DFT results

HSE06 ΔSCF on r2SCAN+rVV10 geometries run on α-cristobalite SiO2(101) surface with 2.4 OSi(CH3)3 and 2.4 OH groups per nm², Sn atom (in C4H12N2Sn, which has no bond to the surface; bonded to 2 N) of reacted Sn(NMe2)4 (split into C4H12N2Sn (with no bond to the surface), C2H6N (on Si) and C3H9N (with CH3 from the slab, with no bond to the surface)), coverage 0.61 × 10¹⁴ cm⁻² (remark: not checked against measurements; one of several forms of this termination; other products may be lower) finished: core-level Sn 3d5/2 binding-energy shift (relative to Sn bonded to 4 N in gaseous Sn(NMe2)4) = -1.47 eV